Formula & Symmetry & Case & Method & Remark & Result \\
\hline
Ca2SnO4 & Fddd & - & PBEsol & - & onset of strong absorption (10 per μm) 3.553 eV; reflectance at 589 nm 12.71 %; refractive index at 589 nm 2.108; extinction coefficient at 589 nm 0.000; refractive index at 193 nm 2.212; extinction coefficient at 193 nm 0.825 \\
Ti3PtAu2 & P4/mmm & - & OFR2 & doubtful: it includes the strain energy of another functional's geometry & energy of formation -0.50 eV per atom \\
sodium thioarsenate & I$\bar{4}$3m, cubic & - & HSE06 & - & calculated band gap 2.80 eV \\
WMoV$_4$Ti$_2$Ge$_4$ & Cm, monoclinic & lattice fixed to that of Ti$_2$V$_4$MoWSi$_4$ & HISS+SOC & - & density of states within about 0.4 eV of the Fermi level 0.361 states/eV per atom \\
AsFCl2 & Cm & - & rev-vdW-DF2 & - & volume 25.1 Å³ per atom \\
K2BaSnI6 & R3, rhombohedral & under 2 GPa pressure & SCAN0 & - & calculated band gap 4.45 eV \\
Al$_5$Mo & R32, rhombohedral & - & rev-vdW-DF2 & - & density of states within about 0.2 eV of the Fermi level 0.263 states/eV per atom \\
PtNb$_2$W & Amm2, orthorhombic & lattice fixed to that of WMo$_2$Pt & TPSS & doubtful: a control may not isolate what it is meant to, or may not be quite as described & density of states within about 0.2 eV of the Fermi level 0.872 states/eV per atom \\
Zr8Au4Zn3Hg & Immm & - & LDA & doubtful: it includes the strain energy of another functional's geometry & energy of formation -0.46 eV per atom \\
Rh5Co & P2/m & spins up-up-down & PBEsol & - & largest spin moment on one atom 1.576 μB; energy relative to the parallel start 3.412 meV per Co atom; density of states within about 0.4 eV of the Fermi level 1.440 states/eV per atom; spin polarisation near the Fermi level 0.86 % \\
Hg$_2$Mg$_4$STe$_5$ & P3m1, trigonal & - & HSE03+SOC & - & density of states within about 0.4 eV of the Fermi level 0.213 states/eV per atom \\
Al$_2$Cs$_2$Se$_3$S & Pm, monoclinic & - & MACE-MPA-0 (machine-learned potential) & - & lowest optical phonon at the zone centre (negative if imaginary) 31.53 cm⁻¹ \\